Computed values

r²SCAN+D3(BJ) predicts that CaBiS2Br (C2/m) has a mean distance from the Bi site to its 5 nearest neighbours of 2.812 Å.